Computed values

LDA gives Pt2AuPd5 in I4/mmm an electronic DOS in a window of about ±0.4 eV centered on the Fermi energy of 1.512 states/eV per atom. LDA gives Na incorporated on the Sn sublattice in δ-AuSn (1 in 16) an electronic DOS in a window of about ±0.4 eV centered on the Fermi energy of 0.345 states/eV per atom. r2SCAN+SOC gives Ta incorporated on the Zr sublattice (next to 2 C and 4 N) in Hf3Zr3CN3 in P1 (1 in 9) (remark: doubtful: the cells may differ in a second way, such as a distortion that only some of them made, so their differences needn't come from the stated change) an electronic DOS in a window of about ±0.4 eV centered on the Fermi energy of 0.572 states/eV per atom. HSE06 gives Ru incorporated on the Rh sublattice in Ti2Fe2RhPtAl2 in P-4m2 (1 in 4) (remark: doubtful) an electronic DOS in a window of about ±0.4 eV centered on the Fermi energy of 0.143 states/eV per atom, a degree of spin polarisation around E_F of 87.07 % and a net μ_spin per cell of 3 Bohr magnetons. OFR2 predicts that B20 PtAl in P213 has an electronic DOS in a window of about ±0.4 eV centered on the Fermi energy of 0.241 states/eV per atom. MS1 predicts that the neutral La vacancy in LaRh2Cu4 in I4/mmm (28-atom cell) has an electronic DOS in a window of about ±0.4 eV centered on the Fermi energy of 0.764 states/eV per atom. OFR2 predicts that A15 Nb3Si in Pm-3n has an electronic DOS in a window of about ±0.4 eV centered on the Fermi energy of 1.085 states/eV per atom. LDA predicts that Sn incorporated on the In sublattice (site 1 of 3) in In3Ga3P2Sb4 in Cm (1 in 9) has an electronic DOS in a window of about ±0.4 eV centered on the Fermi energy of 0.138 states/eV per atom.